When orthorhombic ordered HfIn0.5Ga0.5 (Amm2, no. 38) is calculated with PET-OMat-S (machine-learned potential), the shear modulus (Hill average) is 48.85 GPa, the Young's modulus (Hill average) is 126.7 GPa, the Poisson's ratio (Hill average) is 0.297, the longitudinal speed of sound in a polycrystal is 3.923 km/s, the transverse speed of sound in a polycrystal is 2.108 km/s and the elastic Debye temperature is 256.3 K.
We ran PET-OMAD-S (machine-learned potential) on tetragonal SrSc3Zn2 (P4/mmm, no. 123) and found that its shear modulus (Hill average) is 26.75 GPa, its Young's modulus (Hill average) is 66.89 GPa, its elastic constant C11 is 74.99 GPa, its elastic constant C12 is 26.95 GPa, its elastic constant C13 is 32.26 GPa and its elastic constant C33 is 69.27 GPa.
We ran SevenNet-0+D3(BJ) (machine-learned potential) on monoclinic AlGa3CO4 (Cc, no. 9) and found that its shear modulus (Hill average) is 43.26 GPa, its Young's modulus (Hill average) is 115.1 GPa, its highest zone-centre vibration of the computed cell is 811.1 cm⁻¹, its energy of mixing from Al4CO4 and Ga4CO4 in the Cmc21 structure is 1.792 meV/atom, its Poisson's ratio (Hill average) is 0.331 and its longitudinal speed of sound in a polycrystal is 6.344 km/s.
When ScPtBi (F-43m) is calculated with PET-OMAD-S (machine-learned potential), the shear modulus (Hill average) is 47.30 GPa, the Young's modulus (Hill average) is 123.2 GPa, the elastic constant C11 is 156.3 GPa, the elastic constant C12 is 77.86 GPa, the elastic constant C44 is 53.60 GPa and the Poisson's ratio (Hill average) is 0.303.
When cubic NaLiS (F-43m, no. 216) is calculated with PET-MAD-S 1.6+D3(BJ) (machine-learned potential), the shear modulus (Hill average) is 16.39 GPa, the Young's modulus (Hill average) is 42.80 GPa, the elastic constant C11 is 70.91 GPa, the elastic constant C12 is 19.61 GPa, the elastic constant C44 is 12.05 GPa and the Poisson's ratio (Hill average) is 0.306.
When Ni2In (Fd-3m) is calculated with SevenNet-l3i5 (machine-learned potential), the shear modulus (Hill average) is 32.36 GPa, the Young's modulus (Hill average) is 90.15 GPa, the elastic constant C11 is 171.9 GPa, the elastic constant C12 is 124.9 GPa, the elastic constant C44 is 40.08 GPa and the Poisson's ratio (Hill average) is 0.393.
We ran DFT (PBEsol) on cubic Sc4As3N (Pm-3m, no. 221) and found that its shear modulus (Hill average) is 67.88 GPa, its Young's modulus (Hill average) is 167.2 GPa, its highest zone-centre vibration of the computed cell is 322.1 cm⁻¹, its Poisson's ratio (Hill average) is 0.231, its longitudinal speed of sound in a polycrystal is 6.328 km/s and its transverse speed of sound in a polycrystal is 3.741 km/s.
When tetragonal Si5CGe4 (I-4m2, no. 119) is calculated with GFN1-xTB (tight binding), the shear modulus (Hill average) is 46.08 GPa, the Young's modulus (Hill average) is 119.0 GPa, the elastic constant C11 is 170.1 GPa, the elastic constant C12 is 47.92 GPa and the elastic constant C13 is 69.71 GPa.